Sr2NiCu [Amm2]; DFT (PBEsol); bulk modulus: 31 GPa
trigonal InSiCN [P3m1]; DFT (PBEsol); bulk modulus: 172 GPa
tetragonal SrS3 [P-421m]; DFT (PBEsol); bulk modulus: 46 GPa
orthorhombic Ti3MoIr2 [Cmmm]; HISS; bulk modulus: 252 GPa
monoclinic NiP2; DFT (PBEsol); bulk modulus: 121 GPa
Au2InSn [R3m]; PET-OMAD-S (machine-learned potential); bulk modulus: 78 GPa
tetragonal Al3AsSb2 [I-4m2]; DFT (PBEsol); bulk modulus: 59 GPa
rhombohedral TlMnF6 [R-3]; DFT (PBEsol); bulk modulus: 4 GPa